compound  case  method  remark  segregation-induced change in GB specific resistance [fΩ m²]  ASR (area-specific resistance) [fΩ m²]  average electron reflection coefficient [%]  Landauer conductance per unit area [×10¹⁵ S/m²]
B at the Σ11(332)[1-10] STGB in bcc W  interstitially segregated, 1.06 solute atoms per square nanometre  LAK + Landauer transport  the same calculation in r2SCAN missed its lab check on pure metals' clean boundaries; the functionals differ widely on the added resistance; may not be converged  -0.18  2.05  60.0  0.2933
Ru at the Σ13 (510)[001] symmetric tilt grain boundary in fcc Cu  substituting for Cu, 1.02 solute atoms per nm²  LDA + Landauer transport  the same calculation in r2SCAN missed its lab check on pure metals' clean boundaries; what a magnetic solute adds depends strongly on the functional; the functionals differ on the solute's moment; may not be converged; its magnetic state is unsure  0.152  0.260  22.8  0.8746